DFT results

[HSE] Na₂RaU₂O₇ (I4/mmm): calculated band gap = 3.81 eV
[HSE] ZnSbO₂Br (P2₁/m): calculated band gap = 3.55 eV
[r²SCAN] MnIr₄ (I4/m): calculated band gap = 0.00 eV
[HSE] SnSb₄Se₇ (P3̄m1): calculated band gap = 0.31 eV
[HSE] Na₂Sr₃NpO₆ (C2/m): calculated band gap = 3.75 eV
[HSE] MnGeON (P4/nmm): calculated band gap = 0.89 eV
[HSE] Sr₃Ag₂Fe₂O₅Se₂ (I4/mmm): calculated band gap = 2.19 eV
[HSE] Sr2NAt (R-3m): calculated band gap = 2.45 eV
[r²SCAN] Hf2AgZn3 (Fmmm): calculated band gap = 0.00 eV
[HSE] LaCeGeI₂ (P3m1): calculated band gap = 0.66 eV
[r²SCAN] BaCu3Se3 (Pm-3n): calculated band gap = 0.00 eV
[HSE] NaVS₂F₂ (P2₁/m): calculated band gap = 0.00 eV
[HSE] SrTe₂F₁₀ (C2/c): calculated band gap = 6.56 eV
[r2SCAN+U] Na2CuO2 (Immm): calculated band gap = 1.52 eV
[HSE] C16H14IN3O2 (P1): calculated band gap = 3.95 eV
[HSE] PbHgO (P4/nmm): calculated band gap = 0.00 eV
[r²SCAN] La2AgGa (Fm-3m): calculated band gap = 0.00 eV
[HSE] CaPtGeO₆ (P3̄1c): calculated band gap = 0.57 eV
[r²SCAN] Rh₁₂Si₅ (I4/m): calculated band gap = 0.00 eV
[HSE] Cs₂YbBrCl₃ (I4mm): calculated band gap = 2.89 eV
[r2SCAN+rVV10] Rb₃InPu₃S₈ (R3̄m): calculated band gap = 0.00 eV
[HSE] LiTlPbF₆ (P312): calculated band gap = 4.10 eV
[HSE] SnRuIrO₆ (P4₂nm): calculated band gap = 1.55 eV
[r²SCAN] ordered LaMg₁.₅Zn₁.₅ (R3m): calculated band gap = 0.00 eV
[HSE] PuFeZn2H8 (P-3m1): calculated band gap = 0.00 eV
[HSE] MgZn₂TeO₆ (C2/c): calculated band gap = 3.85 eV
[GW (G₀W₀@r2SCAN)] Cd₃Zn₂TeSe₄ (Imm2): calculated band gap = 1.54 eV
[HSE] Cs₄NdPm₃Se₈ (R3̄m) (remark: 4f levels left out): calculated band gap = 2.56 eV
[r²SCAN] SrCaZr₈(PO₄)₁₂ (P1̄): calculated band gap = 5.09 eV
[HSE] Pt₂RhS₄ (Imma): calculated band gap = 0.00 eV
[r2SCAN+rVV10] KNa₂AsBr₆ (R3): calculated band gap = 3.49 eV
[HSE] NaLi2TlI4 (I-42m): calculated band gap = 3.95 eV